Compound & Symmetry & System & Functional & Remark & Result \\
\hline
clean amorphous Al$_2$O$_3$ surface & - & ligand transfer O* + COCl2 → O-COCl* + Cl*, which hands Cl to a top Al atom (originally bonded to 3 O), 1.11 nm² cell & ωB97M-V//r2SCAN+rVV10 & not checked against measurements; one patch of a glass that a learned potential made; the ligand ends on another atom & reaction energy with the separated reactants as the zero of energy -2.27 eV \\
vacancy-compensated Ca-doped Pca2₁ HfO$_2$, Ca on 6.25% of cation sites and vacancies on 3.12% of O sites & - & (001) film at +2% biaxial strain, one quasi-random Hf30Ca2O62 cell, uniform polarization reversal with the polar and spacer layers swapping roles & r2SCAN+rVV10 & this method missed its lab check; real films switch at far lower fields & E$_c$,int from the path's maximum slope, forward direction 14.8 MV/cm; intrinsic coercive field from the maximum slope of the switching path, backward 15.6 MV/cm \\
wurtzite GaN & P63mc & Ca on Ga's site next to Zn on Ga's site, charge -1, spin 1/2, about Cs symmetry, nucleus: Ga with 4 N at 1.92 to 1.94 Å, 1.92 Å from the atom with the most spin, mean of 2 alike & r2SCAN on HSE06 geometries & - & e²qQ/h for ⁶⁹Ga 9.55 MHz; Voronoi spin population of the atom -0.007 electrons \\
HZO (HfZrO$_4$) & Pc & Si–W complex (SiHf–WHf), polar orthorhombic phase, Hf and Zr in alternate (001) planes, charge +1, spin 1/2, about C1 symmetry, nucleus: Zr with 7 O at 2.05 to 2.26 Å, 3.38 Å from the atom with the most spin & PBEsol on HSE06 geometries & - & Voronoi spin population of the atom 0.010 electrons \\
In$_2$O$_3$ in the amorphous phase & - & O atom (neighbours In at 2.11 Å (which has 5 O), In at 2.14 Å (5 O), In at 2.33 Å (6 O), In at 2.39 Å (6 O); 2.53 Å from the defect) at an O vacancy (charge +2; the missing O was bonded to 3 In; nearest metals In at 2.3 Å, In at 2.3 Å, In at 2.6 Å, In at 3.0 Å and In at 3.5 Å), 1 eV broadening, energy scale calibrated to ZnO's measured peak & r2SCAN with a full core hole & such values missed their lab check; a learned potential made the glass; includes a lasting rearrangement of the glass & oxygen K-edge photoabsorption onset (defined by σ reaching 0.25 Mb) 530.79 eV; spectral centroid E$_c$ of the oxygen K-edge absorption in the range 528 to 548 eV 538.20 eV; oxygen K-edge absorption peak energy (1st of 3 peaks) 534.1 eV; energy of the 2nd of 3 peaks in the O K-edge XANES 539.0 eV; O K-edge absorption peak energy (3rd of 3 peaks) 542.4 eV \\
the gas-phase ion-pair formation e⁻ + Te(NH2)(NHtBu) → Te(NHtBu)⁺ + NH2⁻ + e⁻ & - & - & ωB97M-V//ωB97X-D3(BJ) & not checked against measurements; a ground state's spin is unsure; spin-contaminated & thermodynamic energy threshold E$_{thr}$ at 0 K 9.09 eV \\
amorphous oxide of Ga and Zn in the atomic ratio 5:1 & - & O atom (bonded to 3 Ga; 3.26 Å from the defect) at an O vacancy holding two H (charge 0; as two H on metals; the missing O was bonded to 3 Ga; nearest metals Ga at 1.7 Å, Ga at 1.9 Å, Ga at 2.3 Å, Ga at 3.3 Å and Ga at 3.4 Å) & r2SCAN & not checked against measurements; a learned potential made the glass; with the core hole its sign may differ & O 1s XPS binding energy shift (initial-state approximation) referenced to the mean of all O sites in the defect-free film 0.81 eV; initial-state O 1s core-level binding energy shift relative to the same atom in the defect-free structure 0.02 eV \\
wurtzite aluminum nitride & P6$_3$mc & Cl replacing N (ClN), net spin 1 μB at charge +1 and 0 μB at charge 0, in a metastable form at charge 0 & HSE06 + one-dimensional multiphonon theory & near or past the s-wave limit, so it only shows fast capture; such values missed their lab check badly, and real capture can be far faster & electron capture cross section by direct multiphonon emission at room temperature for the defect in charge state +1 1.4e-13 cm²; electron capture cross section by direct multiphonon emission at 150 K for the defect in charge state +1 2.1e-13 cm²; electron capture cross section by direct multiphonon emission at 450 K for the defect in charge state +1 1.3e-13 cm²; electron trapping coefficient at room temperature via direct multiphonon emission, trap charge state +1 prior to capture 3e-06 cm³/s; E$_σ$ for electron capture near 300 K, initial charge state q = +1 -0.01 eV \\
OH-terminated α-cristobalite SiO$_2$(101) bearing 4.9 single Si–OH groups per square nanometer & - & Cl atom (bonded to W; one of 2 alike) of intact adsorbed WO2Cl2, coverage 0.61 per nm² & r2SCAN ΔSCF on r2SCAN+rVV10 geometries & not checked against measurements & Cl 2p3/2 BE shift (reference: Cl attached to W in WO$_2$Cl$_2$ vapor) -1.19 eV; initial-state contribution to the chlorine 2p3/2 chemical shift from chlorine bonded to tungsten in WO$_2$Cl$_2$ vapour -0.39 eV; Cl 2p3/2 BE shift due to final-state effects, referenced to Cl bound to W in WO$_2$Cl$_2$ vapor -0.80 eV \\
gaseous GaH3(C2H4) & - & name: (ethylene)trihydridogallium & binary-encounter-Bethe (BEB) theory on Hartree-Fock orbitals with an ωB97M-V threshold & this method missed its lab check & σ$_{max}$ (total electron-impact ionization) 9.49 Å² \\
amorphous In-Ga-Zn-O (In:Ga:Zn = 1:3:6) & - & Ga atom (neighbours O at 1.86, 1.86, 1.87 and 1.90 Å; nearest metal Zn at 2.76 Å; 1.98 Å from the defect) at an O vacancy (charge +2; the missing O was bonded to 2 Ga and 1 Zn; nearest metals Ga at 2.0 Å, Zn at 2.5 Å, Zn at 3.1 Å, Ga at 3.2 Å and Zn at 3.4 Å) & LAK on r2SCAN geometries & such values missed their lab check; a learned potential made the glass; includes a lasting rearrangement of the glass & quadrupole interaction constant C_Q of the ⁷¹Ga nucleus 28.8 MHz; asymmetry parameter η of the electric field gradient tensor 0.34 \\
intermetallic PtAl & P2$_1$3 & substrate-free layer, 1.22 nm thick, parallel to the (100) plane, 10 atomic layers, both faces Al/Pt-terminated and cut 0.92 Å above the next Al/Pt layer, with 4.2 F atoms/nm² adsorbed in an ordered layer on the top face, 300 K, current along the less conductive in-plane <100> axis & PBEsol + non-self-consistent spin-orbit coupling on rescaled r2SCAN geometries & not checked against measurements & Sharvin conductance per unit width 3.94 G₀/nm; Sharvin conductance per unit area 0.251 ×10¹⁵ S/m²; conductance per unit cross section relative to bulk in the ballistic limit 1.27; relative conductivity σ/σ$_{bulk}$ (constant-τ approximation, same τ for both) 1.17; G$_{bal}$/G$_{bal}$,clean along the same crystal direction 0.878 \\